Simulation summary

Q: What does r²SCAN+rVV10 give for the Ta<sub>2</sub>C(0001) (P-3m1)/6H SiC(0001)B interface?
A: The minimum distance across the interface d<sub>min</sub> is 2.35 Å and the interfacial dipole shift is -0.08 eV.

Q: What does r²SCAN+rVV10 give for the TiAl(110) (P4/mmm)/ZrH<sub>2</sub>(101) (I4/mmm) interface?
A: The W<sub>sep</sub> is 2.62 J m-2, the minimum distance across the interface d<sub>min</sub> is 1.89 Å and the contact potential difference Φ(TiAl) − Φ(ZrH<sub>2</sub>) is 0.34 eV.

Task: estimate the r²SCAN+rVV10 result for the PbTe(111) (Fm-3m)/ZnS(0001)A (P6<sub>3</sub>mc) [4H polytype] interface.
Answer: W<sub>sep</sub> 0.35 J m-2, minimum distance across the interface d<sub>min</sub> 2.62 Å and interfacial dipole shift -0.73 eV

Task: estimate the r²SCAN+rVV10 result for the Fe<sub>2</sub>B(101) (I4/mcm)/LaCu<sub>2</sub>(10-11) (P6/mmm) interface.
Answer: W<sub>sep</sub> 2.79 J m-2, minimum distance across the interface d<sub>min</sub> 2.12 Å and contact potential difference Φ(Fe<sub>2</sub>B) − Φ(LaCu<sub>2</sub>) 1.10 eV

Q: What does r²SCAN with HSE06 band edges give for a TiCu<sub>2</sub>Al/GaN(000-1) Schottky contact (remark: this method failed its lab check)?
A: The electron injection barrier is 1.15 eV and the hole injection barrier is 2.00 eV.

Q: What does r²SCAN+rVV10 give for the Nb<sub>3</sub>Si<sub>2</sub>(110) (P4/mbm)/InGaAs<sub>2</sub>(112) (P-4m2) [zincblende (110)] interface?
A: The minimum distance across the interface d<sub>min</sub> is 2.34 Å and the interfacial dipole shift is 0.25 eV.

Q: What does r²SCAN+rVV10 with HSE06 band edges give for P-4m2 Ga2AsP(100) [zincblende (110)] on R-3m AgScO2(01-12)?
A: The VBM of Ga<sub>2</sub>AsP relative to AgScO<sub>2</sub> is 1.97 eV and the CBM of Ga<sub>2</sub>AsP relative to AgScO<sub>2</sub> is 0.21 eV.

Task: estimate the r²SCAN+rVV10 result for P63/m Si3N4(10-10) on P21/c Ca3WO6(10-1).
Answer: W<sub>sep</sub> 2.72 J m-2, minimum distance across the interface d<sub>min</sub> 1.65 Å and interfacial dipole shift 1.41 eV

Q: What does r²SCAN with hybrid band edges give for amorphous B<sub>2</sub>Ba<sub>2</sub>O<sub>5</sub>/4H-SiC (remark: a learned potential made the glass; this method failed a lab check: barrier for electrons)?
A: The CBM of B<sub>2</sub>Ba<sub>2</sub>O<sub>5</sub> relative to 4H-SiC is 0.384 eV.

Task: estimate the r²SCAN+rVV10 result for I4/mcm CoSn2(101) on R-3 In6WO12(12-3-1).
Answer: minimum distance across the interface d<sub>min</sub> 1.90 Å and interfacial dipole shift -0.26 eV

Q: What does r²SCAN+rVV10 give for P63/mmc Ti3AlC2(0001) on Fm-3m TaN(100)?
A: The W<sub>sep</sub> is 3.79 J m-2, the minimum distance across the interface d<sub>min</sub> is 2.03 Å and the contact potential difference Φ(Ti<sub>3</sub>AlC<sub>2</sub>) − Φ(TaN) is 1.73 eV.

Q: What does r²SCAN+rVV10 give for the BaO(100) (Fm-3m)/ZrMo<sub>2</sub>O<sub>8</sub>(001) (C2/c) interface?
A: The W<sub>sep</sub> is 0.95 J m-2, the minimum distance across the interface d<sub>min</sub> is 1.79 Å and the interfacial dipole shift is -2.00 eV.